Calculated properties

Crystal & Space group & System & measured & Theory & Remark & Result \\
\hline
LiSc4O5 & #87 & - & - & r2SCAN+rVV10 & - & calculated VBM–CBM gap 0.00 eV \\
(100) Ni7PtSi8 surface & #2 & no spin & - & r2SCAN+rVV10 & - & surface energy per unit area 2.11 J/m² \\
AgCuHgGeS4 & #82 & - & - & hybrid DFT (HSE06) & - & N_v*K* for holes (HSE06) 1.4; m_h* in the lightest direction (HSE06) 0.99 mₑ; HSE06 hole effective mass along the heaviest direction 0.99 mₑ; minimum vertical separation between the two highest valence bands near the VBM (HSE06) 0.02 eV; assured HSE06 complexity factor for holes 1.4; assured DOS mass m_d* for holes from HSE06 1.26 mₑ \\
AgHg2GaTe4 & #121 & - & - & r2SCAN+rVV10 & - & density 6.98 g/cm3; formation energy with respect to competing phases 3 meV/atom; cohesive energy per atom 2.44 eV atom⁻¹ \\
CsErMgTe3 & Cmcm & elements: metals & - & DFT (r2SCAN) & - & lowest energy change on exchanging the positions of two dissimilar atoms 1.32 eV \\
Ca2Pd7ZnP3 & #119 & - & - & DFT (r2SCAN) & - & density 7.53 g/cm3; formation energy with respect to competing phases -12 meV/atom; cohesive energy per atom 4.26 eV atom⁻¹; DOS(E_F) 0.32 per eV per atom \\
ullmannite-type BiIrSe & - & - & density 12.82 g/cm³ (pyrite type, 298 K, ordered, X-ray density) & HSE06+D3 & - & calculated E_g^dir 1.69 eV; calculated band gap in the presence of spin-orbit coupling 1.18 eV; density 13.26 g/cm3; formation energy with respect to competing phases -132 meV/atom \\
CsAgTeS3 & #198 & - & - & r2SCAN+rVV10 & - & bulk modulus K 14 GPa \\
B2AsP & #122 & - & - & r2SCANh & - & total magnetic moment per atom 0.00 μB/atom \\
BaAl2Se4 & Cccm & - & - & r2SCAN+U ΔSCF, scaled to measurement & - & est. first 4f-to-5d transition energy of Ce(III) in absorption 3.12 eV \\
Sc8ZrSi2N6 & R-3 & - & - & DFT (r2SCAN) & - & total magnetic moment per atom 0.00 μB/atom \\
CdZnS2 & P-4m2 & carriers: electrons & - & HSE06 with spin-orbit coupling where it matters, over all directions & - & electron effective mass m* 0.19 mₑ \\
LiMnVO4 & #63 & - & - & DFT (r2SCAN) & - & largest site-resolved magnetic moment 4.07 Bohr magnetons; volume magnetization μ_0M 0.00 T; ferromagnetic stabilization energy relative to the lowest competing magnetic order -18 meV per magnetic atom \\
(221) Fe4Ni3 surface & #2 & - & - & DFT (r2SCAN) & - & workfunction 4.89 eV \\
(100) barium metaniobate surface & #225 & - & - & HSE06, as a correction to r2SCAN & the crystal distorts in a learned potential & E_vac − E_C (HSE06) 3.29 eV; ionisation energy (IE) of the most stable crystal face calculated with HSE06 6.05 eV \\
monoclinic zirconium dioxide & #14 & - & band gap 5.83 eV (monoclinic, direct) & G0W0 with the Bethe-Salpeter equation (from r2SCAN) & - & calculated optical bandgap at the G0W0/BSE level 5.03 eV; lowest direct exciton energy (G0W0+BSE) 5.08 eV; calculated binding energy of the exciton associated with the optical gap 0.54 eV \\